DFT-HSE06 run on AlGaSb2 (space group R3m), zinc-on-gallium substitution (Zn_Ga) (site 2 of 2), 1 in 8 finished: theoretical largest eigenvalue gap in the neighborhood of the Fermi level = 1.044 eV, theoretical energy gap between occupied and unoccupied states = 0.000 eV
HISS run on Ti5Si3 (space group P63/mcm), Al substituting for Si, 1 in 18 finished: near-Fermi-level density of states (DOS, window half-width ≈ 0.4 eV) = 0.385 states/eV per atom
r2SCAN+D3(BJ) run on Y6Al2N (space group Fm-3m), neutral N vacancy, 36-atom cell finished: near-Fermi-level density of states (DOS, window half-width ≈ 0.4 eV) = 0.824 states/eV per atom
DFT-PBEsol run on Rb2K2BeAs2 (space group R-3m), (11-20) surface, 8.5 Å film finished: ionization energy = 2.72 eV